{"compound": "ordered Ga0.125Al0.875N", "space_group": "Cm", "system": "substitutional Au on the Al site (Au_{Al}), ordered-alloy cell, site 2a, N coordination number 4, mean interatomic distance to these N atoms 1.90 Å", "method": "DFT-r2SCAN", "remark": "the spin is unsure", "local magnetic moment on the Au atom in charge state +1, within its PAW sphere [μB]": 0.75, "local magnetic moment on the Au atom in charge state 0, within its PAW sphere [μB]": 0.57, "local magnetic moment on the Au atom in charge state -1, within its PAW sphere [μB]": 0.34}